PET-OMat-S (machine-learned potential) gives Li6MnCl8 (space group Fm-3m) a longitudinal speed of sound in a polycrystal of 4.638 km/s, a transverse speed of sound in a polycrystal of 2.736 km/s and an elastic Debye temperature of 341.3 K.